Task: estimate the r2SCAN+rVV10 result for the etch step HCl(g) → Cl (on 3 Y) + H (on 1 O) (HCl splitting its H-Cl bond, starting over Y and O) on bare (111)-oriented bixbyite Y2O3 surface (in-plane cell area of 1.94 nm²) (remark: charges from the smooth valence density).
Answer: overall Bader (AIM) charge on the atoms of gas-phase origin with the products adsorbed on the surface -0.16 e

Q: What does ωB97M-V//r2SCAN+rVV10 give for the reaction O-H* + Ru(cymene)(chd) → O-Ru(chd)(cymene·H)* (Ru(cymene)(chd) = (1,3-cyclohexadiene)(p-cymene)ruthenium) on OH-terminated amorphous Al2O3 (7.2 OH nm⁻²) (supercell area of 1.11 nm²) (remark: r2SCAN+rVV10 missed its lab check on barriers; a lower path may exist; an approximate top, which may be no true saddle; crowded by its periodic images; one patch of a glass that a learned potential made; the slab has a lower form)?
A: The transition-state energy referenced to the reactants at infinite separation is 0.91 eV.

Q: What does ωB97M-V//ωB97X-D3(BJ) give for the gas-phase protolysis Ru(C2H5)Cp(CO)2 + HN(CH3)2 → Ru(N(CH3)2)Cp(CO)2 + C2H6?
A: The transmission coefficient κ (Eckart tunneling, highest TS, 100 °C) is 6.9, the transmission coefficient κ (Eckart tunneling, highest TS, 200 °C) is 2.8, the transmission coefficient κ (Eckart tunneling, highest TS, 300 °C) is 1.9 and the transmission coefficient κ (Eckart tunneling, highest TS, 400 °C) is 1.6.

Q: What does r2SCAN+rVV10 give for the reaction Ru(tmm)(CO)3 → Ru(tmm)(CO)2* + CO* (Ru(tmm)(CO)3 = tricarbonyl(trimethylenemethane)ruthenium) at a full inhibitor layer of benzotriazole (bound by benzotriazole → C6H4N3* + ½ H2; 4.7 per nm²) on clean copper (111) surface (supercell area of 1.48 nm²) (remark: not checked against measurements; a surface atom is drawn up, over an unknown barrier; from a constrained structure, not a true saddle)?
A: The transition-state energy referenced to the reactants at infinite separation is 2.72 eV, the activation barrier from the adsorbed state is 3.18 eV and the shift of the transition-state energy by the inhibitor, inhibited less uninhibited surface, each at its best site is 3.48 eV.

Task: estimate the harmonic transition-state theory on optB88-vdW//rev-vdW-DF2 result for scission of surface-bound CCHCC into surface-bound CHC and C2 on Mo(110) (remark: the same calculation in rev-vdW-DF2 missed its lab check on barriers).
Answer: log10(kf/s⁻¹) at 200 °C 9.6, log10(kf/s⁻¹) at 300 °C 10.1, log10(kf/s⁻¹) at 400 °C 10.6 and log10(k_rev/s⁻¹) at 300 °C, per site at unit coverages 1.0

Q: What does harmonic transition-state theory on RPBE//rev-vdW-DF2 give for *CCH2CH2CHCCH2CHC + *O → *CCH2CH2CCCH2CHC + *OH on Ir(211)?
A: The log10 of the forward rate constant in site⁻¹ s⁻¹ at 200 °C and unit coverages is -1.7, the log10 of the forward rate constant in site⁻¹ s⁻¹ at 300 °C and unit coverages is 0.9, the log10 of the forward rate constant in site⁻¹ s⁻¹ at 400 °C and unit coverages is 2.7 and the log10(k_rev/s⁻¹) at 300 °C, per site at unit coverages is -4.4.

Task: estimate the RPBE//r2SCAN+rVV10 result for the etch step *NbOCl2 + *Cl → NbOCl3(g) (the Nb is an adatom, and takes Cl from the terrace) on Nb(110) bearing 4.9 terrace Cl per nm² (cell area 1.23 nm²) (remark: not checked against measurements).
Answer: product desorption energy 2.11 eV

Q: What does r2SCAN-D4//ωB97X-D3(BJ) give for the gas-phase dissociative ionization e⁻ + La(iPrCp) → La + iPrCp⁺ (rearranged) + 2 e⁻ (remark: not checked against measurements; a ground state's spin is unsure; an atom's spin-orbit lowering may be too small)?
A: The thermodynamic threshold (T = 0 K) is 10.95 eV.

Q: What does scalar-relativistic MP2 give for an isolated pair of neutral K and Sb atoms (lowest electronic state found, relative to the separate atoms) (remark: not checked against measurements)?
A: The interatomic potential energy U(r) at r = 2 Å is 4.737 eV, the interatomic potential energy U(r) at r = 2.2 Å is 2.599 eV, the interatomic potential energy U(r) at r = 2.4 Å is 1.056 eV, the interatomic potential energy U(r) at r = 2.6 Å is 0.136 eV and the interatomic potential energy U(r) at r = 2.8 Å is -0.483 eV.

Q: What does LAK on r2SCAN geometries give for a Zn atom (neighbours O at 1.88, 1.93 and 1.93 Å; nearest metal Ga at 3.09 Å; 2.0 Å from the defect) at an O vacancy (charge +1; the missing O was bonded to 1 In, 1 Ga and 1 Zn; nearest metals Ga at 2.0 Å, Zn at 2.0 Å, In at 2.9 Å, Ga at 3.1 Å and Ga at 3.2 Å) in amorphous In-Ga-Zn oxide (In:Ga:Zn = 1:2:1) (remark: not checked against measurements; a learned potential made the glass; the isotropic part lacks core polarization; this form is never the stable one in HSE06)?
A: The zinc-67 isotropic hyperfine constant is 92.0 MHz, the principal ⁶⁷Zn hyperfine coupling constant of smallest magnitude is 84.0 MHz, the intermediate-magnitude principal value of the ⁶⁷Zn hyperfine tensor is 86.0 MHz and the ⁶⁷Zn HFC tensor principal value of greatest magnitude is 107 MHz.

Q: What does PBE0-D3(BJ) on r2SCAN+rVV10 geometries give for the reaction Si-O + HF → Si-F + H-O of one molecule with one Si-O bond in amorphous SiO2 (at one 1.63 Å bond picked for a low transition state, with the attacked Si bonded to 4 O, and the leaving O to 2 Si at an angle of 125° to the bond) (remark: barely checked against measurements; a learned potential made the glass; probably about 0.2 eV too low, to judge by coupled cluster on molecules)?
A: The energy of the transition state with respect to the separated reactants (free molecule and glass) is 0.57 eV and the ΔE‡ relative to the molecule's lowest minimum beside the bond is 0.89 eV.

Task: estimate the HSE06 ΔSCF on r2SCAN+rVV10 geometries result for a surface O atom (bonded to 3 Hf, and to Hf of the adsorbate; 1.4 Å below the adsorbate-free surface's top heavy atom) beside the adsorbed product of the step O-H* + O-Hf(C5H5)(NMe2)2* → (O)2Hf(C5H5)(NMe2)* + HNMe2 (earlier: HfCp(NMe2)3 binds at O-H and loses NMe2 as HNMe2) on hydroxylated monoclinic HfO2(-111) surface (2.3 terminal OH/nm², 2.3 bridging OH/nm²) (surface concentration Γ = 0.76 nm⁻²) (remark: its lab check passed, but had no case like this; the product may have lower forms).
Answer: BE(O 1s) relative to E_vac of the surface prior to adsorption (single-line experimental calibration) 535.32 eV and O 1s chemical shift referenced to the substrate's own O 1s line 0.13 eV